Simulation summary

compound & symmetry & method & result \\
\hline
Ac6CrGe2S14 & No. 1 & r2SCAN+rVV10 & theoretical smallest valence-to-conduction band separation at the same k-point 0.94 eV; theoretical band gap in the presence of spin-orbit coupling 0.91 eV \\
AgAuC4S4O12F12 & C2/c & DFT-HSE06 & theoretical smallest valence-to-conduction band separation at the same k-point 2.04 eV; theoretical band gap in the presence of spin-orbit coupling 2.01 eV; theoretical smallest direct gap including spin–orbit coupling (SOC) 2.04 eV \\
sodium lithium barium chloride NaLiBa2Cl6 & No. 14 & DFT-HSE06 & theoretical smallest valence-to-conduction band separation at the same k-point 7.06 eV; theoretical band gap in the presence of spin-orbit coupling 7.04 eV \\
potassium lead uranium oxide K2PbUO6 & No. 225 & DFT-HSE06 & theoretical smallest valence-to-conduction band separation at the same k-point 3.12 eV; theoretical band gap in the presence of spin-orbit coupling 2.80 eV; theoretical smallest direct gap including spin–orbit coupling (SOC) 2.80 eV \\
sodium neptunium titanium oxide NaNpTiO6 & No. 163 & DFT-HSE06 & theoretical smallest valence-to-conduction band separation at the same k-point 3.05 eV; theoretical band gap in the presence of spin-orbit coupling 2.74 eV; theoretical smallest direct gap including spin–orbit coupling (SOC) 2.74 eV \\
K2ZrI2Br4 & C2/m & DFT-HSE06 & theoretical smallest valence-to-conduction band separation at the same k-point 3.36 eV; theoretical band gap in the presence of spin-orbit coupling 3.06 eV; theoretical smallest direct gap including spin–orbit coupling (SOC) 3.06 eV \\
SrBi2B4O10 & No. 2 & GW (G0W0@r2SCAN) & theoretical smallest valence-to-conduction band separation at the same k-point 5.81 eV; quasi-particle pole strength at the valence band top 0.79; quasiparticle weight at the conduction band minimum 0.83; theoretical band gap in the presence of spin-orbit coupling 5.19 eV; theoretical smallest direct gap including spin–orbit coupling (SOC) 5.23 eV \\
RbSbH2Cl8 & No. 2 & r2SCAN+rVV10 & theoretical smallest valence-to-conduction band separation at the same k-point 2.69 eV; theoretical band gap in the presence of spin-orbit coupling 2.48 eV \\
C9H14N2O2S & No. 2 & DFT-HSE06 & theoretical smallest valence-to-conduction band separation at the same k-point 3.67 eV; theoretical band gap in the presence of spin-orbit coupling 3.59 eV \\
CsUO2(NO3)3 & R-3c & DFT-HSE06 & theoretical smallest valence-to-conduction band separation at the same k-point 4.95 eV; theoretical band gap in the presence of spin-orbit coupling 4.66 eV; theoretical smallest direct gap including spin–orbit coupling (SOC) 4.66 eV \\
cesium lithium neptunium selenide CsLiNpSe3 & No. 63 & DFT-HSE06 & theoretical smallest valence-to-conduction band separation at the same k-point 2.00 eV \\
Fr2KGdAt6 & No. 225 & r2SCAN+rVV10 & theoretical smallest valence-to-conduction band separation at the same k-point 2.40 eV; theoretical band gap in the presence of spin-orbit coupling 1.70 eV \\